Calculated properties

compound	space group	case	theory	calculated smallest direct gap [eV]	experimental value
Na2Pb2S3	C2/m	-	evGW@r2SCAN	2.561	-
rhombohedral ordered AlP0.5Sb0.5	R3m, no. 160	-	GW (G0W0 from r2SCAN)	1.360	-
rhombohedral K2NaAg3Sb2	R-3m, no. 166	-	HSE06	1.530	-
rhombohedral ZrOHI	R-3m, no. 166	at 8 GPa	MN15-L	2.691	-
trigonal CaRhO6I	P312, no. 149	-	HSE06	3.594	-
YNaSTe	R3m	on the lattice of YInSTe	PBEsol	1.855	-
trigonal SrInSnH	P3m1, no. 156	-	evGW0@r2SCAN	1.245	-
Cs2K2CdP2	R-3m	-	PBEsol+D3(BJ)	0.890	-
cubic AlSb	F-43m, no. 216	-1.5% biaxial strain in the (110) plane	HSE06	2.305	unstrained AlSb (F-43m): smallest direct gap = 2.22 eV (300 K)
tetragonal ordered Ga0.2Al0.8P	I-4m2, no. 119	on the lattice of GaAl4As5	TASK	2.687	-
orthorhombic InGa2AlAs4	Pmm2, no. 25	-0.8% biaxial strain in the (001) plane	LDA	0.239	-
Cu3TaS2Te2	Cmm2	-1.5% uniaxial strain along [010]	LDA	1.575	-